bare C54-TiSi2(001), surface Ti atom (bonded to 7 Si, and to S of the adsorbate; 0.1 Å below the adsorbate-free surface's top heavy atom) beside adsorbed atomic S, coverage 0.64 per nm² | r2SCAN ΔSCF on r2SCAN+rVV10 geometries (remark: its lab check passed, but had no case like this; the thin slab distorts; the surface is metastable, as it has a lower form) | Ti 2p3/2 binding energy shift relative to the substrate peak 0.49 eV | Ti 2p3/2 XPS shift due to initial-state effects, measured from the substrate's own peak 0.91 eV | Ti 2p3/2 XPS shift due to final-state effects, measured from the substrate's own peak -0.42 eV